Calculated properties

| Formula | Space group | System | measured | Functional | Remark | Mean electron effective mass [m_e] |
|---|---|---|---|---|---|---|
| ordered MoS1.5Te0.5 | - | two-dimensional crystal, under an in-plane biaxial strain of +3% | - | GLLB-SC | - | 0.40 |
| PbZnSe2 | P3m1, No. 156 | - | - | rev-vdW-DF2 | - | 0.35 |
| SnSe2 | - | sheet, +3% biaxial strain in its plane | - | DFT (PBEsol) | - | 0.33 |
| spinel MgCr2O4 | - | -1.6% axial strain in the [111] direction | - | DFT (PBEsol) | not the ground state | 0.99 |
| CsRbSnBr2Cl4 | I-4m2, No. 119 | strained +1.5% in shear between [100] and [001] | - | DFT (PBE) | doubtful: the differences between the cells may be largely numerical noise or rounding | 0.54 |
| Cd3Sn3SSe5 | P3m1, No. 156 | - | - | revPBE | - | 0.82 |
| high quartz (SiO2) | - | - | SiO2 (amorphous): electron mass = 0.5 m_e (film, tunnelling effective mass, thermally grown thin oxide, Fowler-Nordheim tunnelling) | DFT (LDA) | - | 0.53 |
| SrCaC2O6 | Pmc21, No. 26 | biaxially strained by +0.75% in the (001) plane | - | DFT (PBE) | - | 1.20 |
| ZrTiSn2S8 | C2/m, No. 12 | - | - | DFT (r2SCAN) | - | 0.27 |
| CsRbIn2Cl6 | F-43m, No. 216 | - | - | DFT (r2SCAN) | - | 0.33 |
| HfGe3O8 | C2/m, No. 12 | - | - | DFT (PBE) | - | 0.27 |
| paraelectric LiNbO3 | - | - | - | WC | doubtful | 0.56 |
| RbYSn2O6 | I-42m, No. 121 | - | - | DFT (PBEsol) | - | 0.31 |
| GaLuO3 | R3c, No. 161 | - | - | mBJ | - | 0.45 |
| AlPO4 | I-4, No. 82 | -1.2% axial strain in the [110] direction | - | AM05 | - | 1.21 |
| matlockite (PbFCl) | P4/nmm, No. 129 | - | - | RPBE | - | 0.48 |
| Sb2Se3 | Pnma, No. 62 | uniaxial strain ∥ [001]: -1.5%, transverse dimensions constant | unstrained Sb2Se3 (Pnma): electron mass = 2.2 m_e | PBE+D3(BJ) | doubtful: the k-points may have missed a band edge, or a crossing of bands | 0.16 |
| Cd2SSe | P-4m2 | -3.6% biaxial strain in the (001) plane | - | PBE+rVV10L | - | 0.07 |
| MgSiO3 | R3c, No. 161 | - | - | WC | - | 0.43 |
| In8TeSSe6 | R3m, No. 160 | biaxially strained by -2% in the (0001) plane | - | PBEsol+D3(BJ) | - | 0.09 |
| BaSrHf2O6 | P4/mmm, No. 123 | at 6 gigapascals | - | DFT (PBE) | - | 0.47 |
| ordered Cd0.2Zn0.8S | I-4m2, No. 119 | - | - | DFT (r2SCAN) | - | 0.19 |
| cubic perovskite KZnF3 | - | +1% axial strain in the [001] direction | - | DFT (PBE) | - | 0.45 |
| HgBiSe2S | - | two-dimensional crystal | - | PW91 | - | 0.39 |